DFT results

(001) Fe$_{2}$Al surface in I4$_{1}$/amd, 11.2 Å thick film by DFT-PBEsol -> average nearest-neighbor distance 2.484 Å, film thickness (nucleus to nucleus) 9.216 Å, minimum interatomic distance 2.447 Å